{"compound": "gaseous Si(SiMe3)F3⁻", "system": "doublet, anion of: trifluoro(trimethylsilyl)silane", "method": "ωB97X-D3(BJ)", "remark": "the ion is at best metastable", "largest F-Si-Si angle (at the central atom) [degrees]": 161}